At the GW (G0W0@PBEsol) level, NaCl-type lithium bromide shows a calculated band gap Eg of 7.23 eV. As measured, it has a band gap of 7.9 eV.
According to PBEsol, SrCa2NSb [P4/mmm] (remark: doubtful: the gap is so narrow that the bands may be crossed or inverted) has a calculated band gap Eg of 0.14 eV.
According to r2SCAN, Y2B [R-3m] has a calculated band gap Eg of 0.00 eV.
At the HSE06@PBE level, rock-salt lithium iodide ((001) plane strained biaxially by +0.75%) shows a calculated band gap Eg of 5.25 eV. Measurements on unstrained LiI (NaCl structure, Fm-3m) find a band gap of 6.1 eV.
At the r2SCAN level, GaBAs2 [R3m] (uniaxially strained by +3% along [0001]) shows a calculated band gap Eg of 0.44 eV.
At the r2SCAN level, RuAu [P-6m2] shows a calculated band gap Eg of 0.00 eV.
According to PBEsol+D3, orthorhombic silicon disulfide [Ibam] has a calculated band gap Eg of 2.44 eV.
At the PBE level, zinc-blende boron phosphide (under 5 GPa pressure) shows a calculated band gap Eg of 1.28 eV. Experiment gives BP (zinc blende, F-43m) at ambient pressure a band gap of 2.0 eV.